First-principles data

MgHfNi₄ intermetallic (F4̄3m); DFT (r2SCAN) (remark: metallic, and in good metals electrons carry most of the heat); electronic thermal conductivity by Wiedemann Franz at 300 K: 31 W/(m K); bulk over shear modulus: 2.18; longitudinal sound speed: 5.46 km/s; transverse sound speed: 2.91 km/s; mean sound speed: 3.25 km/s; Debye temperature: 412 K; minimum lattice thermal conductivity: 1.1 W/(m K)
RhPtIn₄ intermetallic (P4/mmm); DFT (r2SCAN); elastic constant (C11): 147 GPa; elastic constant (C12): 87.4 GPa; elastic constant (C13): 87.7 GPa; elastic constant (C33): 145 GPa; elastic constant (C44): 33.5 GPa; elastic constant (C66): 30.9 GPa
calcium chromium nitride Ca₅CrN₅ (C2/m); DFT (r2SCAN); mean Bader basin volume (Ca): 15.5 Å³; mean Bader basin volume (Cr): 7.5 Å³; mean Bader basin volume (N): 19.5 Å³
rhodium copper germanide RhCuGe (P4/nmm); DFT (r2SCAN); electrons per atom (filled shells, Rh 4d): 8.5; band centre from the Fermi level (filled shells, Rh 4d): -2.90 eV; electrons per atom (filled shells, Cu 3d): 9.7; band centre from the Fermi level (filled shells, Cu 3d): -3.89 eV; electrons per atom (filled shells, Ge 4s): 1.4; band centre from the Fermi level (filled shells, Ge 4s): -10.06 eV
C₁₈H₃₄MgN₄O₁₄ (P1̄); r²SCAN+rVV10; volume: 8.7 Å³/atom
Ba₈Sb₅I (I4̄); r²SCAN+rVV10; field gradient Vzz (I): 2.35 ×10²¹ V/m²; field gradient's asymmetry (I): 0.00; quadrupole coupling size (I): 39.2 MHz; highest NQR line (I): 11.7 MHz
Sc₂HfZn₃ intermetallic (P4/mmm); DFT (r2SCAN); colour CIELAB (L*): 77; colour CIELAB (a*): -1; colour CIELAB (b*): 4; colour CIELAB (C*): 4
Ni3Cu4 (I4/mmm); DFT (r2SCAN); shear modulus: 73.5 GPa; Young's modulus: 195 GPa; Poisson ratio: 0.33; density: 9.29 g/cm³; hydrostatic bulk modulus: 187 GPa; universal anisotropy index: 1.3